Computed values

r²SCAN gives Ba4Ir3O10 in #14 a D(E_F) with spin-orbit interaction of 0.36 per eV per atom. r²SCAN predicts that RuIrO4 in #65 has a D(E_F) with spin-orbit interaction of 0.35 per eV per atom and a cohesive energy with SOC of 5.07 eV/atom. r²SCAN gives VAu2 in Immm a D(E_F) with spin-orbit interaction of 0.44 per eV per atom. r²SCAN gives iron ditelluride (FeTe2) in #205 a D(E_F) with spin-orbit interaction of 0.45 per eV per atom. r2SCAN+rVV10 gives ordered HgTe0.5Se0.25S0.25 in #121 a D(E_F) with spin-orbit interaction of 0.00 per eV per atom. r²SCAN gives Hf2CP in #194 a D(E_F) with spin-orbit interaction of 0.38 per eV per atom and a cohesive energy with SOC of 7.00 eV/atom. r²SCAN gives Ag2HgGeO4 in Fmm2 a D(E_F) with spin-orbit interaction of 0.04 per eV per atom. r²SCAN gives Bi2IrO6 in #7 a D(E_F) with spin-orbit interaction of 0.17 per eV per atom.